Simulation summary

RPBE predicts that the MnP-type NiSi (011) twin boundary with Mn in place of Si (1.51 solute atoms/nm²) (remark: not checked against measurements; the solute's site lies off the boundary plane) has a segregation energy at the most favourable site relative to the corresponding bulk NiSi site, negative if bound of 0.12 eV.